Calculated properties

Calculations on a two-dimensional crystal of Al₃Se₂S with PBE0@PBE yield a computed band gap of 3.38 eV.

Calculations on CdI2-type tin diselenide (-1.5% biaxial strain in the (0001) plane, other dimensions held) with PBE+D3(BJ) yield a computed band gap of 0.34 eV. Measurements on unstrained SnSe2 (P-3m1) find a band gap of 1.0 eV.

Calculations on NbCoPb [F4̄3m] (+4.5% biaxial strain in the (110) plane, other dimensions held) with GW (G₀W₀@PBE) yield a computed band gap of 0.69 eV.

Calculations on Au2S [Pn-3m] with HSE06 hybrid DFT yield a computed band gap of 2.93 eV.

Calculations on MoWS₃Se [P3m1] with TPSS yield a computed band gap of 0.58 eV.

With revPBE, we obtain for RuNiCo₂ [P4/mmm] (at 6 GPa) a computed band gap of 0.00 eV.

With vdW-DF2, we obtain for NbW3S7Se [Pm] (+0.75% uniaxial strain along [010]) a computed band gap of 0.00 eV.

With DFT-LDA, we obtain for rock-salt titanium nitride [Fm3̄m] (-0.8% uniaxial strain along [111]) a computed band gap of 0.00 eV. Experiment gives unstrained TiN (rock-salt (B1), Fm-3m) a band gap of 0 eV (a metal, no gap).

Calculations on zinc-blende BP [F-43m] with GW (G₀W₀@PBE) yield a computed band gap of 1.98 eV. Experimentally, BP (F-43m) has a band gap of 2.1 eV.

Calculations on HZO [Pban] with HSE06@PBE yield a computed band gap of 6.25 eV.

Calculations on a two-dimensional crystal of TiSSe (on the lattice of ReSSe) with revPBE yield a computed band gap of 0.00 eV.

Calculations on a sheet of ZrAsBr (+4% biaxial strain in its plane) with HSE06 hybrid DFT yield a computed band gap of 2.53 eV.

With HSE06@PBE, we obtain for InGa₂Al₂As₅ [Cm] a computed band gap of 1.19 eV.

With MS2, we obtain for CdGeSb₂Te₅ [P3m1] (-2.25% biaxial strain in the (0001) plane) a computed band gap of 0.00 eV.

With GW (G₀W₀@PBE), we obtain for MgCd₂S₂Se [P3m1] a computed band gap of 1.95 eV.

Calculations on ZrHfGe₂Si₂ [C2] with WC yield a computed band gap of 0.00 eV.

Calculations on a two-dimensional crystal of TiGePTe₂ (-1% biaxial strain in its plane) with PBEsol+SOC yield a computed band gap of 0.00 eV.

Calculations on NaMgP [P63mc] (+2.25% biaxial strain in the (0001) plane, other dimensions held) with DFT (PBEsol) yield a computed band gap of 0.83 eV.

With HSE06@PBE, we obtain for zinc-blende CdTe [F-43m] (-3% uniaxial strain along [111]) a computed band gap of 1.16 eV. Experimentally, unstrained CdTe (F-43m) has a band gap of 1.5 eV (bulk).

Calculations on CsAu₃Se₂ [P3̄m1] (-2.25% biaxial strain in the (10-10) plane, other dimensions held) with WC yield a computed band gap of 1.19 eV.

Calculations on β-germanium nitride (+0.8% uniaxial strain along [0001]) with HSE06@PBE yield a computed band gap of 3.23 eV.

With PW91, we obtain for LiAgTa2O6 [R32] a computed band gap of 2.02 eV.

Calculations on Al₂SbP [Ima2] with HSE06@PBE yield a computed band gap of 0.88 eV.

With rSCAN, we obtain for HfTi₃AlN₃ [P6̄m2] (+2% uniaxial strain along [11-20], other dimensions held) a computed band gap of 0.00 eV.